Simulation summary

Fe2PtNi in I4/mmm, neutral missing platinum atom, 32-atom cell | HISS | density of states within about 0.4 eV of the Fermi level 0.277 states/eV per atom | spin polarisation near the Fermi level -36.57 % | largest spin moment on one atom 3.409 μB
GaAl4As4Sb in I-4m2 | r2SCAN | formation energy -0.50 eV/atom